{"compound": "CoPtS2Br2", "space_group": "R-3m", "method": "r2SCAN+rVV10", "crystallographic density D_x [g/cm3]": 6.10, "E_compound − E_competing phases [meV atom⁻¹]": 18, "atomization energy per atom [eV per atom]": 3.89}
{"compound": "LaCuAu2Si", "space_group": "I4mm", "method": "r2SCAN", "crystallographic density D_x [g/cm3]": 10.59, "atomization energy per atom [eV per atom]": 4.44, "D(E_F) [per eV per atom]": 0.527}
{"compound": "CeK3F7", "space_group": "Pmn21, No. 31", "method": "r2SCAN+U", "crystallographic density D_x [g/cm3]": 3.34, "E_compound − E_competing phases [meV atom⁻¹]": -1}
{"compound": "LiK7Si8", "space_group": "Pa-3, No. 205", "method": "r2SCAN", "crystallographic density D_x [g/cm3]": 1.72, "E_compound − E_competing phases [meV atom⁻¹]": -16, "atomization energy per atom [eV per atom]": 2.98}
{"compound": "Cs2Ag2TiSe4", "space_group": "P42/mcm", "method": "PBE", "crystallographic density D_x [g/cm3]": 4.90, "E_compound − E_competing phases [meV atom⁻¹]": -54, "atomization energy per atom [eV per atom]": 3.44}
{"compound": "VFeRbO4", "space_group": "I-4, No. 82", "method": "r2SCAN+rVV10", "crystallographic density D_x [g/cm3]": 3.46, "atomization energy per atom [eV per atom]": 5.35}
{"compound": "Ni2BaRb2O5", "space_group": "Cmcm, No. 63", "method": "r2SCAN+U", "crystallographic density D_x [g/cm3]": 4.65}
{"compound": "orthorhombic PbF2", "system": "spin-restricted", "method": "r2SCAN+rVV10", "crystallographic density D_x [g/cm3]": 8.71, "atomization energy per atom [eV per atom]": 4.19, "measured": "PbF2 (PbCl2 type, Pnma): cohesive energy 244.2 kcal/mol, or 3.53 eV per atom; PbF2 (α, PbCl2 type, Pnma): density 8.37 g/cm³ (X-ray)"}
{"compound": "Pd2La2O5", "space_group": "P42/m, No. 84", "method": "r2SCAN", "crystallographic density D_x [g/cm3]": 7.48, "E_compound − E_competing phases [meV atom⁻¹]": -60, "atomization energy per atom [eV per atom]": 5.76, "measured": "density 7.555 g/cm³ (powder, X-ray)"}
{"compound": "YKSe2", "space_group": "R-3m, No. 166", "method": "r2SCAN+rVV10", "crystallographic density D_x [g/cm3]": 4.16, "E_compound − E_competing phases [meV atom⁻¹]": -205, "atomization energy per atom [eV per atom]": 4.73}
{"compound": "NiP2O6", "space_group": "C2/c, No. 15", "method": "r2SCAN+U", "crystallographic density D_x [g/cm3]": 3.60}
{"compound": "FeHf2Si2", "space_group": "C2/m, No. 12", "method": "PBEsol", "crystallographic density D_x [g/cm3]": 10.22, "D(E_F) [per eV per atom]": 0.46}
{"compound": "Al3GaN4", "space_group": "P63mc, No. 186", "method": "r2SCAN", "crystallographic density D_x [g/cm3]": 4.03, "E_compound − E_competing phases [meV atom⁻¹]": 2, "atomization energy per atom [eV per atom]": 5.48}
{"compound": "MoFe3Li3O8", "space_group": "R-3m, No. 166", "method": "r2SCAN+U", "crystallographic density D_x [g/cm3]": 4.51, "E_compound − E_competing phases [meV atom⁻¹]": 98}
{"compound": "hexagonal Fe3Ge", "method": "r2SCAN", "crystallographic density D_x [g/cm3]": 8.13, "E_compound − E_competing phases [meV atom⁻¹]": 37, "atomization energy per atom [eV per atom]": 4.51, "D(E_F) [per eV per atom]": 0.53}
{"compound": "CuKCl2", "space_group": "I-42d, No. 122", "method": "PBE", "crystallographic density D_x [g/cm3]": 2.82, "atomization energy per atom [eV per atom]": 2.99}
{"compound": "Rb2SiS3", "space_group": "C2/m", "method": "r2SCAN+rVV10", "crystallographic density D_x [g/cm3]": 2.81, "E_compound − E_competing phases [meV atom⁻¹]": -40, "atomization energy per atom [eV per atom]": 3.94}
{"compound": "Cd5Rh4Gd", "space_group": "P4/m, No. 83", "method": "r2SCAN", "crystallographic density D_x [g/cm3]": 10.58, "atomization energy per atom [eV per atom]": 3.41, "D(E_F) [per eV per atom]": 0.31}
{"compound": "Rb3TeBr", "space_group": "P4/nmm, No. 129", "method": "r2SCAN", "crystallographic density D_x [g/cm3]": 3.37, "E_compound − E_competing phases [meV atom⁻¹]": 22, "atomization energy per atom [eV per atom]": 2.67}
{"compound": "WZnTe2Cl2", "space_group": "P3m1, No. 156", "method": "r2SCAN+D4", "crystallographic density D_x [g/cm3]": 6.62, "E_compound − E_competing phases [meV atom⁻¹]": 37}
{"compound": "tetragonal TiBaO3", "method": "PBE", "crystallographic density D_x [g/cm3]": 5.80, "E_compound − E_competing phases [meV atom⁻¹]": -23, "atomization energy per atom [eV per atom]": 6.41, "measured": "density 6.02 g/cm³ (perovskite)"}
{"compound": "GaNaTe2", "space_group": "I4/mcm, No. 140", "method": "r2SCAN+rVV10", "crystallographic density D_x [g/cm3]": 5.10, "E_compound − E_competing phases [meV atom⁻¹]": -3, "atomization energy per atom [eV per atom]": 3.00}
{"compound": "TaFe2HgO6", "space_group": "P-1, No. 2", "method": "r2SCAN+U", "crystallographic density D_x [g/cm3]": 5.80, "E_compound − E_competing phases [meV atom⁻¹]": 80}
{"compound": "NaInI4", "space_group": "P21/c", "method": "r2SCAN+rVV10", "crystallographic density D_x [g/cm3]": 4.36, "E_compound − E_competing phases [meV atom⁻¹]": 0, "atomization energy per atom [eV per atom]": 2.50}
{"compound": "FeCo2LiS4", "space_group": "C2, No. 5", "method": "r2SCAN", "crystallographic density D_x [g/cm3]": 3.44, "E_compound − E_competing phases [meV atom⁻¹]": 20, "atomization energy per atom [eV per atom]": 4.15}
{"compound": "Cs2ThUO6", "space_group": "Fm-3m", "method": "r2SCAN", "crystallographic density D_x [g/cm3]": 7.78, "E_compound − E_competing phases [meV atom⁻¹]": 99, "atomization energy per atom [eV per atom]": 6.13}
{"compound": "Au3RbS2", "space_group": "P-3m1, No. 164", "method": "r2SCAN+rVV10", "crystallographic density D_x [g/cm3]": 7.77, "E_compound − E_competing phases [meV atom⁻¹]": -2, "atomization energy per atom [eV per atom]": 3.54}
{"compound": "Li7Si2O10As", "space_group": "Cm, No. 8", "method": "r2SCAN", "crystallographic density D_x [g/cm3]": 2.83, "E_compound − E_competing phases [meV atom⁻¹]": 21, "atomization energy per atom [eV per atom]": 5.04}
{"compound": "AsOBr3", "space_group": "Pnma, No. 62", "method": "r2SCAN+D4", "crystallographic density D_x [g/cm3]": 3.78, "E_compound − E_competing phases [meV atom⁻¹]": 86}
{"compound": "Rb5AuSn4", "space_group": "P-1", "method": "r2SCAN", "crystallographic density D_x [g/cm3]": 4.14, "E_compound − E_competing phases [meV atom⁻¹]": 33, "atomization energy per atom [eV per atom]": 2.35}
{"compound": "SnCsI2Cl", "space_group": "P4/mmm, No. 123", "method": "r2SCAN", "crystallographic density D_x [g/cm3]": 4.14, "E_compound − E_competing phases [meV atom⁻¹]": 26}
{"compound": "kieserite (MgSO4·H2O)", "method": "r2SCAN", "crystallographic density D_x [g/cm3]": 2.58, "E_compound − E_competing phases [meV atom⁻¹]": -27, "atomization energy per atom [eV per atom]": 4.41, "measured": "density 2.571 g/cm³ (kieserite, specific gravity)"}